Simulation summary

TcCuF$_{6}$ (R$\bar{3}$, No. 148) | WC | atomic volume: 12 Å3/atom
NiC2N2SeS (Cm), spins parallel | HSE06 | magnetic moment: 0.3 μB per atom
WN$_{2}$ (R$\bar{3}$m, No. 166) | r2SCAN | DOS within ~0.2 eV of E$_{F}$: 0.319 states/eV per atom | Fermi-surface average of v$_{F}$: 5.293 10⁵ m/s | arithmetic mean of the Voigt and Reuss shear moduli: 65.38 GPa | Hill-averaged Young's modulus: 184.3 GPa | C11: 417.9 GPa | C12: 297.9 GPa
Nb$_{2}$MoRu$_{4}$Ag (P4/mmm, No. 123), -3% biaxial strain in the (001) plane, other dimensions held | r2SCAN | DOS within ~0.2 eV of E$_{F}$: 0.712 states/eV per atom | strain energy E$_{s}$: 50.15 meV atom⁻¹ | mean biaxial stress (tension positive): -18.14 GPa
C$_{14}$H$_{8}$Se$_{2}$ (Pbca, No. 61), at 2 GPa | r²SCAN+rVV10 | electron effective mass: 1.70 m0
Cd$_{3}$MnTe$_{4}$ (R3m, No. 160), spins ferromagnetic | LDA | max. atomic spin moment m$_{s}$: 4.488 μB
AgZnNbO$_{4}$ (I$\bar{4}$, No. 82) | CHGNet 0.3.0 (machine-learned potential) | atomic volume: 17 Å3/atom
NbCo$_{2}$Ag (Fm$\bar{3}$m, No. 225) | TM | DOS within ~0.2 eV of E$_{F}$: 0.433 states/eV per atom | Fermi-surface average of v$_{F}$: 3.169 10⁵ m/s
Ba$_{2}$LiAg$_{3}$Sn$_{4}$ (P$\bar{4}$m2, No. 115) | PET-OMat-S (machine-learned potential) | minimum optical phonon frequency ω$_{min}$ at the Γ point (imaginary modes negative): 33.65 cm-1
Cs$_{3}$Rb$_{2}$AuBiSb (R3m, No. 160) | PBEsol+D3 | calculated minimum direct band gap: 0.871 eV
HfRu$_{3}$Si$_{4}$ (Pm, No. 6) | PBEsol | calculated VBM–CBM gap: 0.0 eV
L12 VRh$_{3}$, +1.6% biaxial strain in the (001) plane, other dimensions held | r2SCAN | Fermi-surface average of v$_{F}$: 4.902 10⁵ m/s | strain energy E$_{s}$: 12.90 meV atom⁻¹ | mean biaxial stress (tension positive): 9.342 GPa
WTiS4 (P-6m2) | rev-vdW-DF2 (remark: without LO-TO splitting) | highest phonon wavenumber at q = 0 (without LO–TO splitting): 409 cm-1
C5H5Br2N (Pca21), at 6 GPa | GW (G0W0@r²SCAN) | calculated minimum direct band gap: 4.202 eV
Cu$_{2}$InSeS$_{2}$ (Cc, No. 9) | vdW-DF-cx (remark: doubtful: it includes the strain energy of another functional's geometry) | formation energy from the elements: -0.4 eV per atom
Ni2CuAuTe8 (C2/m) | PBEsol+DMFT | largest long-lived d-shell local moment in the paramagnetic state: 0.107 μB | highest instantaneous on-site magnetic moment of the d electrons: 1.015 μB | ratio of the quasiparticle effective mass to the band mass: 1.105
paraelectric BaAl$_{2}$O$_{4}$, -1.2% uniaxial strain along [0001] | AK13 | electron effective mass: 0.57 m0
URhIn (P$\bar{6}$2m, No. 189), +1% biaxial strain in the (0001) plane | HSE06 | DOS within ~0.2 eV of E$_{F}$: 0.624 states/eV per atom | spin polarization near E$_{F}$: 9.78 % | max. atomic spin moment m$_{s}$: 2.070 μB
W$_{2}$Se$_{3}$Te (P3m1, No. 156) | rev-vdW-DF2 | atomic volume: 22 Å3/atom
TaPt$_{6}$Sn (P4/mmm, No. 123), -3% biaxial strain in the (001) plane | PBEsol | calculated VBM–CBM gap: 0.0 eV
SrCu$_{2}$Si$_{2}$ (I4/mmm, No. 139), at 16 GPa | MACE-MPA-0 (machine-learned potential) | atomic volume: 15 Å3/atom
Heusler Co$_{2}$MnGa, +3.6% biaxial strain in the (001) plane | PET-OMat-S (machine-learned potential) | atomic volume: 12 Å3/atom
MgBeHg2Te4 (P3m1) | r2SCAN | electron effective mass: 0.07 m0
NbVS2Se2 (P-3m1), no spin | optB86b-vdW (remark: doubtful: it includes the strain energy of another functional's geometry) | energy relative to the solution obtained from ferromagnetic initial spins: 5.36 meV per V atom